According to r2SCAN+D3(BJ), a free-standing 2D crystal of Hf3S2SeTe3 has an ionization potential (IP) of 4.9 eV.